HSE run on CuGaTe0.208S1.792 (I-42d), random solid solution finished: computed E_gap with SO coupling = 1.93 eV, computed bowing constant of the band gap = 1.86 eV, Eg bowing b including spin-orbit effects = 1.68 eV
r2SCAN with HSE06 band edges run on ordered Hg0.5Cd0.5O (R-3m), O_i, in equilibrium with the phases into which the crystal would decompose (remark: further charges may be stable) finished: E_form at the VBM (q = 0) = 2.44 eV, E_form at the VBM (q = -1) = 4.10 eV, E_form at the VBM (q = -2) = 6.00 eV
r²SCAN run on Ti3InN (Pm-3m), dilute Te solute (remark: it replaces In; with a chemical potential of -0.47 eV for the replaced atom) finished: heat of solution with respect to the pure elemental solute = 0.58 eV
r2SCAN+rVV10 run on C22H18CuLu2N2O18 (P-1), (01-1) surface, ending in H (out of CH) over 3 H (out of CH4), C, CH (out of CH4), C (out of CH) and H finished: displacement of surface hydrogen atoms away from the middle of the slab = -0.05 Å
r²SCAN run on (10-11) shandite Co3In2S2 surface, outermost layer a half layer of CoIn, subsurface S finished: work function Φ = 4.46 eV
DD-RSH-CAM run on Ag2Mo2O7 (P-1), Ta_Mo, site 2i at 0.24 0.73 0.04 (remark: further charges may be stable) finished: (1−/1+) transition level above the valence band = 1.18 eV, (1−/1+) transition level below the conduction band = 2.89 eV
PBE0 run on wurtzite ZnO (P63mc), Mg_Zn-Sn_Zn pair finished: (1+/2+) double donor level above the valence band = 2.71 eV
HSE run on o-HfO2 (Pca21), F_O-Sr_Hf pair (remark: the host may rearrange around F_O–Sr_Hf(+2); shallow levels aren't counted) finished: most positive stable net charge = 2 e
r2SCAN with HSE06 band edges run on MgBe2S3 (Cc), Li_Be, site 4a at 0.5 0.24 0.99, in the growth that favours it most (remark: further charges may be stable) finished: E_form at the VBM (q = +1) = 1.29 eV, E_form at the VBM (q = 0) = 1.12 eV, E_form at the VBM (q = -1) = 2.04 eV
HSE run on orthorhombic GeS, Ni_Ge finished: (1−/0) acceptor level above the valence band = 1.02 eV, (1−/0) acceptor level below the conduction band = 0.67 eV
HSE run on anatase (TiO2), Nb_Ti-v_Ti pair (remark: the host may rearrange around Nb_Ti–v_Ti(+2); shallow levels aren't counted) finished: most positive stable net charge = 2 e
r2SCAN+rVV10 run on HgGa4Sb4Se (R3m) finished: computed band gap Eg = 0.21 eV
r2SCAN with HSE06 band edges run on beta-Si3N4, P_i finished: (2−/1−) double acceptor level above the valence band = 4.36 eV, (2−/1−) double acceptor level below the conduction band = 1.41 eV, (3−/2−) triple acceptor level above the valence band = 4.37 eV, (3−/2−) triple acceptor level below the conduction band = 1.40 eV
r²SCAN run on (1 1 0) Sc3GaN surface (Pm-3m), outermost layer a half layer of Sc, subsurface ScGaN finished: work function Φ = 2.69 eV
r²SCAN run on (0 4 1) Y2RhB10 surface (Pbam), outermost layer 3 B, subsurface 2 B finished: azimuthally averaged tensile surface stress = 1.1 N/m
r2SCAN+rVV10 with HSE06 band edges run on MgHg2Se3 (Imm2), v_Hg, in the growth that favours it most (remark: further charges may be stable) finished: E_form at the VBM (q = +4) = 1.52 eV, E_form at the VBM (q = +3) = 1.40 eV, E_form at the VBM (q = +2) = 1.29 eV, E_form at the VBM (q = 0) = 1.83 eV, E_form at the VBM (q = -2) = 2.74 eV
r2SCAN with HSE06 band edges run on BGO (Bi4Ge3O12), N_O finished: unpaired electron number in the q = +1 state = 2, unpaired electron number in the q = 0 state = 1, unpaired electron number in the q = -1 state = 0.00
r²SCAN run on (1 0 0) cubic double perovskite Ba2YNbO6 surface, outermost layer O, subsurface 2 Ba and, on the other side, outermost layer YNbO4, subsurface O finished: avg. surface energy γs = 1.08 J m⁻², ESS − EV (filled surface states) = 0.64 eV, surface LUMO depth below the bulk conduction band minimum = 0.17 eV, average isotropic surface stress (positive = tensile) = 1.6 N/m
r²SCAN run on (1 0 0) BaTi2O5 surface (C2), outermost layer O, subsurface Ba, from the bulk band edges finished: ionization energy = 6.21 eV
HSE run on CuBeGaSe3 (Cm), v_Se, site 2a at 0.49 0 0.73 finished: (1−/0) acceptor level above the valence band = 1.39 eV, (1−/0) acceptor level below the conduction band = 0.41 eV, (2−/1−) double acceptor level above the valence band = 1.69 eV, (2−/1−) double acceptor level below the conduction band = 0.10 eV
HSE run on MgO (Fm-3m), Al on Mg's site next to Sc on Mg's site finished: binding energy of the complex (energy released on pairing) for Al_Mg^1+ + Sc_Mg^1+ → (Al_Mg–Sc_Mg)^2+ = -0.45 eV, binding energy of the complex (energy released on pairing) for Al_Mg^1+ + Sc_Mg^0 → (Al_Mg–Sc_Mg)^1+ = 0.05 eV
r2SCAN with HSE06 band edges run on half-Heusler ScNiBi (F-43m), v_Bi, in the growth that favours it most finished: defect formation enthalpy with the Fermi energy at midgap = 3.58 eV
r²SCAN run on (0 0 1) double perovskite Ca3TeO6 surface, outermost layer O, subsurface O and CaTe, from the bulk band edges finished: ionization energy = 6.24 eV
PBE0 run on ordered Hf0.5Zr0.5O2 (Pc), Ga_Hf-Y_Hf pair, an ordered alloy (remark: some electrons of Ga_Hf–Y_Hf(-4) may be the host's own; the host may rearrange around Ga_Hf–Y_Hf(-4); some electrons of Ga_Hf(-3) may be the host's own; the host may rearrange around Ga_Hf(-3)) finished: binding energy of the complex (energy released on pairing) for Ga_Hf^3- + Y_Hf^1- → (Ga_Hf–Y_Hf)^4- = -0.40 eV